DFT results

| compound | symmetry | system | method | remark | lowest zone-centre optic mode frequency (negative when imaginary) [cm-1] |
|---|---|---|---|---|---|
| zinc blende AlP | - | +3.6% uniaxial strain along [110], other dimensions held | DFT-r2SCAN | - | 412.2 |
| ordered GeCdSe0.5Te1.5 | Pmmm, #47 | - | PET-OMat-S (machine-learned potential) | - | -116.9 |
| CsK3Cl4 | Pm-3m | -0.8% biaxial strain in the (001) plane | DFT-PBE | - | 32.28 |
| ordered In0.5Ga0.5Se | R3m, #160 | on the lattice of InGaS2 | SevenNet-0+D3(BJ) (machine-learned potential) | - | 30.66 |
| ordered Sc0.5Ga0.5N | R-3m, #166 | on the lattice of ScInN2 | SevenNet-0+D3(BJ) (machine-learned potential) | - | -132.4 |
| PtMoSe4 | P-3m1, #164 | - | GFN1-xTB (tight binding) | doubtful: it relaxed to a cell whose proportions differ from the given one's by over 8% | 21.45 |
| ordered MgSn0.5Si0.5N2 | C2, #5 | - | SevenNet-l3i5 (machine-learned potential) | - | 112.2 |
| WS2 | P63/mmc, #194 | +3.6% biaxial strain in the (0001) plane | vdW-DF-cx | - | 24.61 |